r2SCAN on r2SCAN+rVV10 geometries run on clean RuAl(110) surface, Cl atom (bonded to Al and 2 Ru of the surface; one of 3 alike) of reacted SiMeCl3 (split into CH3Si (on Al and Ru) and 3 × Cl (on Al and Ru)), coverage 1.00 per nm² (remark: other products may be lower) finished: ground-state QTAIM charge of Cl = -0.64 e, Cl Bader charge (core-hole state, incl. hole charge) = -0.12 e, number of electrons gained by the adsorbate on core-hole formation from Bader analysis, which overestimates the charge transfer = 0.58
PBE0-D3(BJ)/SMD//B3LYP-D4 with no outer waters run on complex-formation step [Cu(H2O)4]⁺ + CH3O3S⁻ → [Cu(CH3O3S)(H2O)3] + H2O in aqueous medium, ligand, in any protonation state: methanesulfonate (remark: the same calculation in ωB97M-V/SMD missed its lab check; the method's mean absolute error on like measurements is 8.8 log units) finished: base-10 logarithm of the binding constant K at 25 °C = 0.6
optB88-vdW//r2SCAN+rVV10 run on hydroxylated monoclinic ZrO2 (-111) surface with a bridging OH density of 4.5 nm⁻², MoO2Cl2 adsorbed on a full inhibitor layer of acetic acid (bound by AcOH + OH* → C2H3O2* + H2O; 4.5 per nm²), less one molecule per cell,, 1.33 nm² cell (remark: not checked against measurements; includes a rearrangement of the surface) finished: molecular adsorption energy (negative if bound) = -1.91 eV
ωB97M-V//ωB97X-D3(BJ) run on gaseous TiF2(OH), name: difluoro(hydroxo)titanium finished: Ti(3d) character of the hole left by vertical ionisation = 75 %, Ti(4s) character of the hole left by vertical ionisation = 16 %, share of the vertical-ionization hole orbital not accounted for by the isolated atoms' occupied shells = 6 %, root-mean-square (RMS) radius of the orbital from which the electron is removed in vertical ionization = 1.1 Å
r2SCAN+rVV10 run on Pca2_1 Hf0.5Zr0.5O2 (111) slab in vacuum (5 cation layers), polar axis c, Hf and Zr in alternate planes, with 4 H2O taken up on each face and 1 × (H⁺ taken off on the positive face and H⁺ added on the negative face) per 45 Å² cell (remark: not checked against measurements) finished: average M–OH distance for OH bridging 2 metal centers on the P− side = 2.21 Å, Bader charge averaged over OH species bonded to 2 cations at the surface with negative bound charge = -0.70 e, mean Bader charge of H2O bound to no cations (at the polarization's negative face) = -0.02 e, mean bond distance of H2O with 1 neighboring cation at the surface with negative polarization charge = 2.32 Å, average Bader charge of H2O coordinated to 1 cation on the negatively polarized surface = 0.01 e
r2SCAN-D4//ωB97X-D3(BJ) run on gas-phase dissociative ionization e⁻ + AlH3(thf) → AlH3⁺ + THF + 2 e⁻, thf: tetrahydrofuran (remark: not checked against measurements) finished: thermochemical onset at 0 K = 11.26 eV
DFT-r2SCAN run on molybdenum disilicide (I4/mmm), C11b structure, under a constant hydrostatic pressure of 8 GPa, in tension along [100], other stresses relaxed, stress and strain counted from the hydrostatic state finished: smallest Christoffel matrix eigenvalue ρv² over all directions at 10% tensile strain = 121.9 GPa, smallest Christoffel matrix eigenvalue ρv² over all directions at 12.5% tensile strain = 100.7 GPa
HSE06 on r2SCAN geometries run on amorphous In-Ga-Zn oxide (In:Ga:Zn = 4:2:3), O atom (bonded to 3 In and 1 Zn; 3.67 Å from the defect) at interstitial H (charge +1; as a hydroxyl; nearest metals Ga at 2.4 Å, In at 2.7 Å, Ga at 2.8 Å, In at 2.8 Å and In at 2.8 Å) (remark: such values missed their lab check; a learned potential made the glass) finished: ¹⁷O quadrupolar coupling constant C_Q = -2.32 MHz
transition-state theory on r2SCAN+rVV10 run on clean InP(110) surface, reaction Si (adatom) + In (top layer) → Si (top layer) + In (adatom) (an adatom's exchange into the top layer), 1.47 nm² cell (remark: not checked against measurements) finished: decadic logarithm of the kinetic constant for passing over the barrier, k in s⁻¹, at 400 °C = 8.9, decadic logarithm of the kinetic constant for passing over the barrier, k in s⁻¹, at 550 °C = 9.6, decadic logarithm of the kinetic constant for passing over the barrier, k in s⁻¹, at 700 °C = 10.1
rev-vdW-DF2 run on CHC adlayer on the Pt(111) surface, 1.29 nm² cell (remark: the surface itself rearranges; at best metastable in rev-vdW-DF2; may be far too high, as forms that rebuild the surface were set aside) finished: work function of the adsorbate-covered surface at 7.0 per nm² = 4.20 eV, Bader net charge per adsorbed species (mean) at 7.0/nm² = -0.30 e, work function of the adsorbate-covered surface at 7.8 per nm² = 4.19 eV, Bader net charge per adsorbed species (mean) at 7.8/nm² = -0.27 e
r2SCAN+rVV10 run on protonic defect bonded to O at the (010) 180° domain wall of ferroelectric orthorhombic Hf0.5Zr0.5O2 (space group Pca2₁), with the tetragonal pattern kept and the polar layers in register, cations ordered in planes that alternate along c, charge +1, defect at (0.25, 0.75, 0.25) of the non-polar parent's cell, 3-fold O site, one defect per 53 Å² of wall (remark: not checked against measurements; the proton changes its anion as the wall passes; a lower form on the path isn't counted; uncorrected for its images' field, which can attract the wall) finished: defect–wall interaction energy, with attraction counted as positive = -0.004 eV
r2SCAN+rVV10 run on iridium cluster (n = 5) on a monolayer WSe2 support, lowest form found, unreacted with the surface (remark: this method missed its lab check) finished: −E_form per atom of the adsorbed cluster, relative to isolated adatoms (positive = stable) = 1.90 eV, ΔE for detaching one adatom to infinite separation on the surface = 3.33 eV, per-atom energy with the bulk metal as zero = 3.14 eV, average energy per atom needed to remove all atoms of the cluster from the surface to vacuum as free atoms = 4.44 eV
DFT-r2SCAN run on amorphous InGaZnO4, Zn atom (bonded to 4 O; 2.38 Å from the defect) at interstitial H (charge -1; as a hydroxyl; nearest metals Zn at 2.4 Å, Zn at 2.4 Å, Zn at 2.4 Å, Zn at 2.9 Å and Zn at 3.0 Å) (remark: not checked against measurements; a learned potential made the glass; metals trap two of the electrons, and in HSE06 such forms are almost never as stable as charge +1; includes a lasting rearrangement of the glass; without the cell's charged background, about 0.2 eV higher per unit of positive charge; with the core hole its sign may differ) finished: initial-state Zn 1s core-level binding energy shift relative to the Zn average in the defect-free film = -0.18 eV, Zn 1s BE shift (initial state only, same atom, defective minus pristine) = -0.12 eV
transition-state theory on r2SCAN+rVV10 (no better than guessing on published processes) run on bare W(110) vs. amorphous Si3N4 (4.3 nm⁻² NH2, 4.3 nm⁻² NH), initial uptake of HfCl4 after the inhibitor (dimethylamino)trimethylsilane (100 Pa; a layer with a one-molecule gap in each cell wherever it stays), precursor at 10 Pa (remark: this method missed its lab check on sticking probabilities; first steps on ideal surfaces, not a film's selectivity; one patch of a glass that a learned potential made; the slab has a lower form; this approach missed its lab check on selectivity; uptake on Si3N4 may be too high; uptake on W(110) may be too high) finished: log10(R_W(110)/R_Si3N4) for uptake at 150 °C = 0.0, log10(R_W(110)/R_Si3N4) for uptake at 250 °C = 0.0, log10(R_W(110)/R_Si3N4) for uptake at 350 °C = 0.0
ωB97M-V//PBE0-D3(BJ) run on gas-phase reaction CoCp(CO)2 → Co(CO)2 + Cp (remark: not checked against measurements; unsure, as CCSD(T) disagrees) finished: 298 K enthalpy of reaction = 325.6 kJ mol⁻¹
DD-PBE0 on HSE06 geometries run on ferroelectric orthorhombic hafnium oxide, complex formed by substitutional C on the O site and a vacant O site, charge -1, spin 1/2, on the O site with 3 Hf at a mean 2.10 Å and the O site with 4 Hf at a mean 2.18 Å, about C1 symmetry, nucleus: Hf with 5 O at 2.09 to 2.22 Å and 1 C at 2.10 Å, 3.91 Å from the atom with the most spin (remark: this charge is never the stable one; the electron may be partly the host's own) finished: integrated spin magnetization in the atom's Voronoi volume = 0.136 electrons
DFT-r2SCAN run on C (Fd-3m), interstitial Ag, in the lowest form on its migration path (remark: a rival form or path lies close; this method missed its lab check) finished: lowest eigenvalue of the elastic dipole tensor in charge state 0 (positive for lattice expansion) = 46.7 eV, intermediate eigenvalue of the elastic dipole tensor in charge state 0 (positive for lattice expansion) = 52.3 eV, highest principal component of the elastic dipole tensor, P_max (charge state 0, positive for expansion of the host) = 101.9 eV
ωB97M-V//PBE0-D3(BJ) run on gaseous NiHBr (remark: the program warned about an electronic state) finished: ground-state multiplicity = 3
DFT-r2SCAN run on Cl at the Σ5 (310)[001] symmetric tilt grain boundary in fcc Ir, most stable site, one solute atom per 0.94 nm² finished: r_min(Cl–Ir) measured from the solute = 2.39 Å, Bader charge of solute Cl = -0.35 e, Voronoi volume VV of solute Cl = 17.8 Å³
DFT-r2SCAN run on niobium disilicide (P6_222), freestanding 0.44 nm thick membrane with (0001) surface orientation, made, 2 atomic layers (remark: not checked against measurements) finished: energy per atom relative to the bulk crystal at 0 K = 0.924 eV atom⁻¹, (E − E_bulk)/A at 0 K (A the nominal surface area) = 2.22 J/m^2
RPBE//rev-vdW-DF2 run on the reaction AlH2(Cp)* → AlH(Cp)* + H* on Al-terminated Al3Ti(110) finished: ETS − EIS, with the adsorbed reactant as initial state = 0.47 eV, apparent activation energy relative to the gas-phase reactant = -0.86 eV
r2SCAN+rVV10 run on Zr(NEtMe)4 adsorbed on Ru(0001), with a quarter layer of O in hcp hollows (2×2), coverage 0.57 per nm², intact finished: largest change in C–H bond distance upon adsorption = 0.035 Å
DFT-HSE06 run on gallium nitride, substitutional Zn on the Ga site, charge -1 finished: Zn–N distance to the 3 nearest N neighbors = 2.02 Å, longitudinal force constant ΦL(Zn–N) for the 3 N atoms nearest to Zn = 5.4 eV/Å², distance between Zn and its 4th closest N neighbour = 2.03 Å, bond-stretching force constant k between Zn and its 4th closest N atom = 4.9 eV/Å²
rev-vdW-DF2//r2SCAN+rVV10 run on HfCl4 on NH2/H-terminated Si(100)-(2×1), one of each per dimer, with the NH2 groups all on one side of the dimer row, coverage 0.85 per nm², intact (remark: not checked against measurements) finished: adsorption energy (negative if bound) = -1.60 eV